Simulation summary

reaction N2H4* → 2 NH2* on Mo(110) precovered with 1.7 PhEt per nm², 1.75 nm² cell, PhEt: ethylbenzene by r2SCAN+rVV10//rev-vdW-DF2 (remark: not checked against measurements; the search may have missed a lower arrangement of the layer) => reaction energy with each species adsorbed separately -3.04 eV
bare (0001) face of ruthenium, reaction MoCl5 → MoCl4* + Cl*, supercell area of 1.01 nm² by RPBE//r2SCAN+rVV10 (remark: not checked against measurements) => reaction energy before product desorption, relative to the separated reactants, with the surface annealed -3.42 eV
α-cristobalite SiO2(101) surface with 4.9 single silanols/nm², etch step (*O)3Ti(OH) + HF(g) + H2O(g) → (*O)3TiF + H2O(g) + H2O(g) (HF replacing OH, with H2O as the proton's relay; Ti in place of the reacting Si atom), in-plane cell area of 1.63 nm² by RPBE//r2SCAN+rVV10 (remark: not checked against measurements) => ΔE_rxn with reactants and products at infinite separation -0.58 eV, relative energy of the adsorbed product state (separated reactants = 0) -1.23 eV, product desorption energy (total for both gas molecules) 0.65 eV
the reaction ring-C5* → CCCCC* on Rh(111), ring-C5: a ring of bare carbon atoms by RPBE//rev-vdW-DF2 (remark: not checked against measurements) => reaction energy with each species adsorbed separately -1.62 eV
bare (111) face of copper, reaction [C4H10N]* + Hf(NMe2)4 → NMe2* + [C4H10N]Hf(NMe2)3 (Hf(NMe2)4 = tetrakis(dimethylamido)hafnium) at a full inhibitor layer of butylamine (bound by BuNH2 → C4H10N* + ½ H2; 6.1 per nm²), less one molecule per cell,, supercell area of 1.48 nm² by r2SCAN+rVV10 (remark: not checked against measurements) => reaction energy to the adsorbed products, relative to the separated reactants 0.71 eV, reaction energy between isolated reactants and isolated products 0.40 eV
low-k organosilicate glass (SiCOH) with a 1:3 CH3:Si ratio (Si30C10O55H30 supercell), reaction Si-CH3 + HF → Si-F + CH4 of one molecule with one Si-CH3 bond, lowest identified by screening such bonds by r2SCAN on r2SCAN+rVV10 geometries (remark: the same calculation in r2SCAN+rVV10 missed its lab check on reaction energies; the glass is a bond-switching model) => overall reaction energy from the separated molecule and glass to the reacted glass and gaseous by-product (negative if exothermic) -1.77 eV